gallium vacancy in the vicinity of the interface between a pseudomorphic Al$_{0.5}$Ga$_{0.5}$N layer and GaN(0001), 1.0 Å into the GaN from interface 1, the Ga face, (0001), of GaN against Al0.5Ga0.5N, at a site bonded to 4 N | TASK (remark: one site in one model; the same calculation in HSE06 missed its lab check) | transition level above valence band of GaN (0/-1): 0.85 eV | transition level above valence band of GaN (-1/-2): 1.31 eV | transition level above valence band of GaN (-2/-3): 1.73 eV
(10$\bar{1}$0)-oriented β-phase Si$_3$N$_4$, starting from a bare surface, with 3.0 adsorbed H per square nanometer, 1.32 nm² cell | r2SCAN+rVV10 (remark: a rebuilt layer, which a real surface needn't reach) | highest occupied level of the slab's upper half (relative to vacuum): -5.08 eV | lowest unoccupied level of the slab's upper half (relative to vacuum): -2.69 eV
first intermediate in the aqueous cleavage of the Si-Si bond of SiF2-Si on an edge of a ten-atom cage cut from silicon and capped with H, as on a (100) face (a cluster model of silicon) by water (helped by NH3), 3 further explicit waters, etchant at 1 mol/L, associative path; at this point: adduct | B3LYP-D4/C-PCM | Si-Si distance (bond to the leaving group): 2.353 Å | Si-O distance (new bond): 1.898 Å | angle between the new bond and the bond to the leaving group: 92 degrees
hexagonal AlN (P6$_3$mc), S on N's site at the threading edge (a-type) dislocation, Burgers vector 1/3⟨11-20⟩, line along [0001], glide plane (1-100), core structure: 4 ring, one defect per 10.0 Å of line | HSE06 on r2SCAN geometries (remark: not checked against measurements) | most stable charge state (at the core, Fermi level at mid-gap): 1 e | most stable charge state (in the bulk, Fermi level at mid-gap): 1 e | transition level above the bulk valence band (+1/0, at the core): 3.34 eV
HfZrO4 (Pc), Ga on Hf's site next to interstitial H, an ordered alloy, in its lowest form at each charge | HSE06 hybrid DFT (remark: not checked against measurements) | transition level above valence band (0/-2): 4.32 eV | pressure coefficient of the transition level's height above the valence band (0/-2): 6 meV/GPa | pressure coefficient of the transition level's depth below the conduction band (0/-2): 5 meV/GPa
reaction Ti(CH3)2Cp2* → Ti(CH2)(CH3)Cp2* + H* on Si-terminated C54-TiSi2(111) precovered with 17.6 Ti per nm², 1.82 nm² cell | RPBE//rev-vdW-DF2 (remark: the program warned about an electronic state; it binds differently on the clean surface) | energy of the transition state less that on the clean surface, both relative to the gas: -1.59 eV
amorphous indium-gallium oxide (3:1 In:Ga), Ga atom (bonded to 5 O; 3.76 Å from the defect) at an O vacancy (charge 0; the missing O was bonded to 3 In and 1 Ga; nearest metals In at 1.8 Å, In at 2.0 Å, Ga at 2.1 Å, In at 2.7 Å and Ga at 3.7 Å) | LAK on r2SCAN geometries (remark: such values missed their lab check; a learned potential made the glass; it may ionize in a larger cell) | quadrupole coupling C_Q of ⁷¹Ga: 9.1 MHz
Si(100)-(2×1), with one H on each dimer atom, band of the Si-H stretch of SiH bonded to three Si (4 modes per cell) at the reacting site before the step Si-H* + Hf(OMe)4 → Si-Hf(OMe)3* + MeOH, 1.2 nm² cell | DFT (PBEsol) | harmonic wavenumber (intensity-weighted mean): 2097 cm-1